{"formula": "gaseous WOCl4", "case": "name: tetrachlorooxotungsten", "xc": "ωB97X-D3(BJ)", "Hirshfeld charge of the tungsten atom [e]": 0.69, "Hirshfeld charge of the oxygen atom [e]": -0.22, "Hirshfeld charge on each Cl atom [e]": -0.12}
{"formula": "gaseous WF3(NH2)⁺", "case": "doublet, cation of: amidotrifluorotungsten", "xc": "ωB97X-D3(BJ)", "Hirshfeld charge of the tungsten atom [e]": 1.14, "Hirshfeld charge on each F atom [e]": -0.11, "amido ligand charge (Hirshfeld) [e]": 0.18, "net Hirshfeld spin population at the W site": 0.80, "least positive Hirshfeld spin population of any fluorine atom": 0.03, "highest F Hirshfeld spin population": 0.09}
{"formula": "gaseous WHCl4", "case": "name: tetrachlorohydridotungsten", "xc": "ωB97X-D3(BJ)", "Hirshfeld charge of the tungsten atom [e]": 0.48, "Hirshfeld charge of the hydrogen atom [e]": -0.04, "min. signed Hirshfeld charge on one Cl atom [e]": -0.14, "most positive Cl net atomic charge by Hirshfeld partitioning [e]": -0.04, "net Hirshfeld spin population at the W site": 0.76, "net Hirshfeld spin population at the H site": -0.01}
{"formula": "gaseous W(CO)3⁺", "case": "doublet, cation of: tricarbonyltungsten", "xc": "ωB97X-D3(BJ)", "Hirshfeld charge of the tungsten atom [e]": 0.72, "minimum Hirshfeld fragment charge of one carbonyl ligand [e]": 0.07, "most positive stockholder (Hirshfeld) charge on a single carbon monoxide ligand [e]": 0.11, "net Hirshfeld spin population at the W site": 0.73, "minimum Hirshfeld spin population on a single CO ligand": 0.07, "maximum net Hirshfeld spin population (α − β) on one metal-bound CO": 0.10}
{"formula": "gaseous W(PH3)⁺", "case": "sextet, cation of: (phosphine)tungsten", "xc": "ωB97X-D3(BJ)", "Hirshfeld charge of the tungsten atom [e]": 0.54, "Hirshfeld charge of the phosphine ligand [e]": 0.46, "net Hirshfeld spin population at the W site": 4.76, "integrated Hirshfeld spin density on the phosphine ligand": 0.24}
{"formula": "gaseous WO2Br⁺", "case": "singlet, cation of: bromodioxotungsten", "xc": "ωB97X-D3(BJ)", "Hirshfeld charge of the tungsten atom [e]": 1.19, "Hirshfeld charge on each O atom [e]": -0.18, "Hirshfeld charge of the bromine atom [e]": 0.16}
{"formula": "gaseous WF5(NEt2)⁺", "case": "doublet, cation of: (diethylamido)pentafluorotungsten", "xc": "ωB97X-D3(BJ)", "remark": "the ion is at best metastable", "Hirshfeld charge of the tungsten atom [e]": 1.05, "min. signed Hirshfeld charge on one F atom [e]": -0.11, "most positive F net atomic charge by Hirshfeld partitioning [e]": -0.09, "Hirshfeld charge on the NEt2 ligand [e]": 0.51, "net Hirshfeld spin population at the W site": 0.03, "least positive Hirshfeld spin population of any fluorine atom": -0.01}
{"formula": "gaseous WO2(OMe)2⁺", "case": "doublet, cation of: dimethoxodioxotungsten", "xc": "ωB97X-D3(BJ)", "Hirshfeld charge of the tungsten atom [e]": 1.06, "lowest Hirshfeld charge on a terminal O atom bonded to the central W [e]": -0.20, "max. Hirshfeld charge per terminal O on central W [e]": -0.08, "Hirshfeld q(OMe) per ligand [e]": 0.11, "net Hirshfeld spin population at the W site": -0.04, "min. Hirshfeld spin pop. per terminal O on central W": 0.17}
{"formula": "gaseous W(NtBu)⁺", "case": "quartet, cation of: (tert-butylimido)tungsten", "xc": "ωB97X-D3(BJ)", "Hirshfeld charge of the tungsten atom [e]": 0.84, "Hirshfeld charge on the NtBu ligand [e]": 0.16, "net Hirshfeld spin population at the W site": 3.16, "Hirshfeld ρ_spin(NtBu)": -0.15}
{"formula": "gaseous W(C6H6)(CO)2", "case": "name: (benzene)dicarbonyltungsten", "xc": "ωB97X-D3(BJ)", "Hirshfeld charge of the tungsten atom [e]": 0.19, "Hirshfeld charge on the benzene ligand [e]": 0.06, "net Hirshfeld charge of each carbonyl (CO) ligand [e]": -0.12}
{"formula": "gaseous W(CF3)F5⁻", "case": "doublet, anion of: pentafluoro(trifluoromethyl)tungsten", "xc": "ωB97X-D3(BJ)", "Hirshfeld charge of the tungsten atom [e]": 0.66, "Hirshfeld charge on the CF₃ group [e]": -0.40, "lowest Hirshfeld charge on a terminal F atom bonded to the central W [e]": -0.30, "max. Hirshfeld charge per terminal F on central W [e]": -0.20, "net Hirshfeld spin population at the W site": 0.78, "sum of Hirshfeld atomic spin populations over the trifluoromethyl ligand": 0.03}
{"formula": "gaseous W(CO)2⁻", "case": "doublet, anion of: dicarbonyltungsten", "xc": "ωB97X-D3(BJ)", "Hirshfeld charge of the tungsten atom [e]": -0.30, "net Hirshfeld charge of each carbonyl (CO) ligand [e]": -0.35, "net Hirshfeld spin population at the W site": 0.72, "spin population of each coordinated CO from Hirshfeld analysis": 0.14}